Computed values

Q: What does PBEsol give for Cu3Fe2Co (Pm)?
A: The unit-cell parameter a is 2.446 angstrom, the b-axis length is 4.121 angstrom, the unit cell dimension c is 6.742 angstrom, the ρ is 8.897 g/cm^3, the average nearest-neighbor distance ⟨d_NN⟩ is 2.437 angstrom and the ∠(a, c) of the conventional cell is 97.22 deg.

Q: What does SOGGA give for MgHg2Zn2S5 (C2221)?
A: The E_form is -0.63 eV per atom.